Calculated properties

* AlN (space group P63mc) doped with 1.3×10²¹ cm⁻³ S (2.78% of the N sublattice), q = 0 dopants in a periodic supercell, undoped-host r2SCAN lattice parameters, site symmetry C_s, scalar-relativistic: TASK on r²SCAN geometries (remark: not checked against measurements) shift on doping of the lowest level into which the conduction band edge splits (majority spin) -1.691 eV, spectral weight of the lowest level into which the conduction band edge splits (majority spin) 12 %, shift on doping of the second-lowest level into which the conduction band edge splits (majority spin) 0.073 eV, spectral weight of the second-lowest level into which the conduction band edge splits (majority spin) 77 %